compound & symmetry & functional & remark & mean electron effective mass [electron masses] \\
\hline
Ba₆SeTe₃S₂ & C2 & DFT-PBEsol & doubtful & 0.41 \\